α-quartz SiO2, B dopant on a Si site paired with a Mg dopant on a Si site, charge 0, spin 1/2, about C1 symmetry, nucleus: Si with 4 O at 1.60 to 1.61 Å, 3.59 Å from the atom with the most spin | HSE | spin density integrated over the atom's Voronoi cell 0.000 electrons
4H-SiC (P63mc), B on C's site next to interstitial O, 4H polytype, charge 0, spin 1/2, on the hexagonal site of C, about Cs symmetry, nucleus: Si with 4 C at 1.88 to 1.89 Å, 4.66 Å from the atom with the most spin | DD-PBE0 on HSE06 geometries (remark: this charge is never the stable one) | spin density integrated over the atom's Voronoi cell 0.029 electrons
diamond cubic Si (Fd-3m), Cu on Si's site, charge -2, spin 1/2, about Cs symmetry, nucleus: Si with 1 Cu at 2.27 Å and 3 Si at 2.33 to 2.37 Å, 3.61 Å from the atom with the most spin, mean of 2 alike | DD-PBE0 on HSE06 geometries | spin density integrated over the atom's Voronoi cell 0.068 electrons
beta-Si3N4, interstitial Si, charge -1, spin 1/2, about Cs symmetry, nucleus: Si with 4 N at 1.72 to 1.80 Å, 2.84 Å from the atom with the most spin, mean of 2 alike | PBEsol on HSE06 geometries | spin density integrated over the atom's Voronoi cell 0.020 electrons
HfSiO4 (I41/amd), vacancy of O, charge +1, spin 1/2, about Cs symmetry, nucleus: Hf with 7 O at 2.02 to 2.26 Å, 3.74 Å from the atom with the most spin | HSE (remark: this charge is never the stable one) | spin density integrated over the atom's Voronoi cell 0.070 electrons | s-projected spin magnetization within the atom's PAW sphere 0.001 electrons | p-orbital spin population in the atom's PAW sphere 0.002 electrons | d-orbital spin population in the atom's PAW sphere 0.020 electrons
ferroelectric orthorhombic HfO2, C dopant on an O site, charge +3, spin 1/2, on the O site with 4 Hf at a mean 2.18 Å, about C1 symmetry, nucleus: Hf with 6 O at 2.05 to 2.18 Å and 1 C at 2.35 Å, 2.35 Å from the atom with the most spin | PBEsol on HSE06 geometries (remark: the electron may be partly the host's own) | spin density integrated over the atom's Voronoi cell 0.062 electrons
hexagonal GaN, Ni dopant on a Ga site, charge -1, spin 1, about C1 symmetry, nucleus: Ni with 4 N at 2.01 to 2.03 Å, part of the defect and with the most spin | HSE | spin density integrated over the atom's Voronoi cell 1.729 electrons | s-projected spin magnetization within the atom's PAW sphere 0.007 electrons | p-orbital spin population in the atom's PAW sphere 0.025 electrons | d-orbital spin population in the atom's PAW sphere 1.631 electrons
zincblende SiGe (#216), H interstitial, an ordered alloy, charge 0, spin 1/2, about C3v symmetry, nucleus: Si with 4 Ge at 2.40 to 2.42 Å, 2.41 Å from the atom with the most spin, mean of 3 alike | DD-PBE0 on HSE06 geometries (remark: this charge is never the stable one; probably depends on the cell's size; sensitive to the k-mesh) | spin density integrated over the atom's Voronoi cell 0.018 electrons
baddeleyite (ZrO2), Cu dopant on a Zr site, charge -2, spin 1/2, about C1 symmetry, nucleus: Zr with 7 O at 1.99 to 2.29 Å, 3.75 Å from the atom with the most spin | r2SCAN on HSE06 geometries | spin density integrated over the atom's Voronoi cell 0.007 electrons
rutile SnO2, Fe dopant on a Sn site, charge 0, spin 2, about D2h symmetry, nucleus: Sn with 6 O at 2.05 to 2.12 Å, 3.7 Å from the atom with the most spin, mean of 4 alike | r2SCAN on HSE06 geometries | spin density integrated over the atom's Voronoi cell 0.002 electrons
cubic GaP, missing Ga atom paired with a missing P atom, charge -1, spin 1/2, about Cs symmetry, nucleus: Ga with 4 P at 2.36 to 2.39 Å, 6.78 Å from the atom with the most spin | r2SCAN on HSE06 geometries (remark: this charge is never the stable one) | spin density integrated over the atom's Voronoi cell 0.006 electrons
cubic diamond (C), substitutional Cu, charge +1, spin 1, about C3v symmetry, nucleus: Cu with 7 C at 1.79 to 2.48 Å, part of the defect and with the most spin | HSE | spin density integrated over the atom's Voronoi cell 0.395 electrons | s-projected spin magnetization within the atom's PAW sphere -0.002 electrons | p-orbital spin population in the atom's PAW sphere 0.155 electrons | d-orbital spin population in the atom's PAW sphere 0.199 electrons